Crystal	Space group	Functional	Computed direct band gap [eV]
ScGe2SbTe5	P3m1	HSE03	0.599